Calculated properties

According to LAK on r2SCAN geometries, an O atom (bonded to 2 In and 1 Ga at 1.84 to 2.13 Å) in amorphous indium gallium oxide with an atomic In:Ga ratio of 1:1 (quenched, defect-free, sample ID 5) (remark: such values missed their lab check; a learned potential made the glass) has a quadrupole coupling C_Q of ¹⁷O of 4.97 MHz. At the HSE06 on r2SCAN geometries level, an O atom (bonded to 4 In; 2.93 Å from the defect) at an O vacancy with one H 2.1 Å away (charge -1; as H on metal; the missing O was bonded to 3 In; the metals nearest to the vacant site are In at 1.7 Å, In at 1.8 Å, In at 2.2 Å, In at 3.6 Å and In at 3.9 Å) in amorphous indium zinc oxide with an atomic In:Zn ratio of 5:1 (remark: such values missed their lab check; a learned potential made the glass; the structure isn't a minimum in HSE06; metals trap two of the electrons, and in HSE06 such forms are almost never as stable as charge +1) shows a quadrupole coupling C_Q of ¹⁷O of 1.76 MHz.